Calculated properties

At the r²SCAN level, PdNi2O4 (Fd-3m, cubic) shows a maximum atomic magnetic moment μ_max of 1.07 μ_B, a magnetisation μ_0M of 0.00 T and an absolute value of the spin polarization at E_F of 100 %. According to r²SCAN, PbGe2O6 (P312) has a magnetic moment of 0.00 Bohr magnetons per atom. According to r²SCAN, ReBe4N5 (Cc, monoclinic) has an enthalpy of formation of -0.79 eV/atom. At the r²SCAN level, WLiS2 (P-1, triclinic) (NSP calculation) shows a theoretical band gap E_g of 1.20 eV.